Calculated properties

Q: What does r2SCAN meta-GGA give for Pt2Ge/ZnO(10-10)?
A: The interfacial energy per unit area (γ_int) is 1.01 J/m².

Task: estimate the r2SCAN meta-GGA result for Pt2Sn3/CdZnTe2(110).
Answer: interfacial energy per unit area (γ_int) 0.82 J/m²